Simulation summary

optPBE-vdW gives SrPbCu2O2S2 (P3m1) a DOS near EF (about ±0.2 eV) of 0.851 states/eV per atom. PBEsol predicts that tetragonal ZrAlGa2 (P4/mmm) (on the lattice of ZrZnGa2) has a DOS near EF (about ±0.2 eV) of 0.436 states/eV per atom and a Fermi-surface average of vF of 7.199 10⁵ m/s. HSE06 predicts that NaCl-type zirconium monophosphide has a DOS near EF (about ±0.2 eV) of 0.382 states/eV per atom and a Fermi-surface average of vF of 9.586 10⁵ m/s. r2SCAN gives tetragonal YLa2Ga3 (P4/mmm) a DOS near EF (about ±0.2 eV) of 0.449 states/eV per atom. PBEsol gives HfZr2VN4 (Pmmm) (on the lattice of HfZr2TiN4) a DOS near EF (about ±0.2 eV) of 0.445 states/eV per atom and a spin polarization P close to the Fermi level of 18.59 %. r2SCAN gives tetragonal dinickel boride (I4/mcm) (-1% biaxial strain in the (001) plane) a DOS near EF (about ±0.2 eV) of 0.553 states/eV per atom, a strain energy of 2.687 meV atom⁻¹ and an average in-plane stress (tensile positive) of -5.265 GPa. r²SCAN+rVV10 predicts that tetragonal Ir4NiAu (P4/mmm) has a DOS near EF (about ±0.2 eV) of 0.988 states/eV per atom. LDA predicts that tetragonal SnTiGe2Te2 (P4mm) (+2.4% uniaxial strain along [001]) has a DOS near EF (about ±0.2 eV) of 0.453 states/eV per atom, a strain energy of 2.277 meV atom⁻¹ and a uniaxial tensile stress (negative in compression) of 1.248 GPa.